Computed values

[r²SCAN] a-InGaZnO (In:Ga:Zn = 2:2:1), O atom (bonded to 3 In and 1 Ga; 2.99 Å from the defect) at interstitial H (charge +1; as a hydroxyl; nearest metals Ga at 2.3 Å, Ga at 2.5 Å, Ga at 2.5 Å, In at 2.6 Å and Zn at 3.0 Å) (remark: such values missed their lab check; a learned potential made the glass): ¹⁷O C_Q = -3.59 MHz, EFG asymmetry parameter η = 0.66
[r2SCAN+rVV10//rev-vdW-DF2] SiH3SiH2SiH2* → SiH2SiH2* + SiH3* on Si-terminated PtSi(011) (b < a < c) (remark: not checked against measurements): energy of reaction with all species adsorbed separately = -1.61 eV
[RPBE//rev-vdW-DF2] the reaction dmpd* + O* → CH3C(CH2)CHC(CH2)CH2* + OH* on Ru(10-15), dmpd: 2,4-dimethylpentadienyl: activation barrier from reactants adsorbed at infinite separation = 2.05 eV
[r2SCAN+rVV10] polar orthorhombic (Pca21) Hf0.5Zr0.5O2 with Gd on 12.5% of the cation sites, Si on 6.25% of the cation sites and compensating vacancies on 3.12% of the O sites, stress-free, one quasi-random Hf13Zr13Gd4Si2O62 cell (remark: not checked against measurements; a more distorted form of the stress-free polar phase is lower; 4f levels left out): theoretical bandgap energy (counting any defect levels) = 4.35 eV
[HSE06 ΔSCF on r2SCAN+rVV10 geometries] (101) face of alpha-cristobalite SiO2 carrying 4.9 hydroxyls per square nanometre as single silanols, surface O atom (bonded to Si, and to Al of the adsorbate; 0.3 Å below the adsorbate-free surface's top heavy atom) beside the adsorbed product of the step O-H* + AlEt3 → O-AlEt2* + C2H6, surface coverage 0.61 nm⁻² (remark: its lab check passed, but had no case like this; the product may have lower forms): O 1s BE (vs. E_vac of the adsorbate-free surface, one-point calibration to experiment) = 536.44 eV, O 1s binding energy shift relative to the substrate peak = -1.51 eV
[LDA] Ce-alloyed anatase TiO2 with 4 Ce on the Ti sublattice per 8 formula units, single stress-free SQS cell, P21, axes as in undistorted anatase, a ≤ b (remark: not checked against measurements; the anatase cell is probably only metastable; the anatase cell is partly reconstructed; functionals disagree on how polar it is; one mode may be slightly unstable; includes local shifts around the defects): polar displacement parallel to a averaged over titanium sites = 0.152 Å, b component of the average Ti polar displacement = 0.152 Å, average c-axis polar displacement of titanium atoms = 0.000 Å, formal-charge ionic polarization = 4.2 μC/cm2
[HSE] an O vacancy near the interface of SiO2 on 4H-SiC(1-100), 5.5 Å into the amorphous SiO2 from interface 2, at a site bonded to 2 Si (remark: one site in one model; this method missed its lab check): U_eff = E(q+1) + E(q−1) − 2E(q) at q = +1 = -1.16 eV
[one-shot HSE06 on r2SCAN+rVV10 orbitals and geometries] a free-standing (100) film of 5 cation layers cut from rutile (P42/mnm) TiO2, bare (remark: not checked against measurements; the k-mesh can miss a band edge): IP (average of both sides) = 8.63 eV
[LAK on r2SCAN geometries] a-InGaZnO (In:Ga:Zn = 3:2:1), O atom (bonded to 2 Ga and 1 Zn; 2.49 Å from the defect) at an O vacancy (charge 0; the missing O was bonded to 3 In and 1 Ga; nearest metals In at 1.4 Å, Ga at 2.1 Å, In at 2.3 Å, In at 2.6 Å and Zn at 3.3 Å) (remark: such values missed their lab check; a learned potential made the glass; it may ionize in a larger cell): ¹⁷O C_Q = -3.90 MHz
[rev-vdW-DF2] a parallel bilayer of H-MoTe2 in AbA BcB stacking, sites lettered from the bottom, anions in capitals (remark: not checked against measurements): theoretical bandgap energy = 1.01 eV
[rev-vdW-DF2] SiMe3(NEt2) adsorbed on bare W(110), non-dissociative adsorption, θ = 0.88 nm⁻² (remark: the same calculation in r2SCAN+rVV10 missed its lab check): E_slab+ads − E_slab − E_ads,free = -0.93 eV
[rev-vdW-DF2] substitutional Ta on the B site (Ta_B) in freestanding monolayer h-BN (remark: the electrons may not be bound; such values missed their lab check): charge-state transition level (-1/0) referenced to the VBM = 4.28 eV, (0/-1) charge transition level relative to the vacuum level = -1.69 eV
[r²SCAN] polar orthorhombic (Pca21) Hf0.5Zr0.5O2 with Sc on 6.25% of the cation sites and compensating vacancies on 1.56% of the O sites, (001) film at -3% biaxial strain, one quasi-random Hf15Zr15Sc2O63 cell, uniform polarization reversal through the tetragonal structure (remark: not checked against measurements): transition-state energy for polarization switching, relative to the initial polar state = 49.4 meV per formula unit, energy offset of the reversed-polarization state from the starting state, without dopant migration = 7.2 meV per formula unit, P_s = ΔP/2 along the c axis = 57.7 μC/cm2
[HSE] monoclinic ZrO2 (P21/c), Cr on Zr's site, net spin 3 μB at charge -1 and 4 μB at charge -2 (remark: one vibration describes it poorly; the host also self-traps holes; from an extrapolated curve; such barriers missed their lab check, and real ones can be far lower): classical thermal barrier for hole capture from the 1D configuration-coordinate model, starting charge state -2 = 2.38 eV
[harmonic transition-state theory on r2SCAN+rVV10//rev-vdW-DF2] reaction CN* → C* + N* on Si-terminated ZrSi2(021) (axes c < a < b) (remark: the same calculation in rev-vdW-DF2 missed its lab check on barriers): log10 k_f(200 °C) in s⁻¹ = -5.7, log10 k_f(300 °C) in s⁻¹ = -2.6, log10 k_f(400 °C) in s⁻¹ = -0.3, lg(k_rev/s⁻¹) at 300 °C, site-normalised, unit coverages = -10.4
[r2SCAN + spin-orbit coupling + a Boltzmann size-effect model] SrAg2Si2 (I4/mmm), monocrystalline, zero surface specularity, mean over crystallographic orientations (remark: not checked against measurements; its bulk resistivity comes from a calculation that missed its lab check): ρ_film (5 nm, 295 K) = 24.8 uOhm cm, ρ_film (10 nm, 295 K) = 18.0 uOhm cm, ρ_film (20 nm, 295 K) = 14.2 uOhm cm, ρ_film (50 nm, 295 K) = 11.8 uOhm cm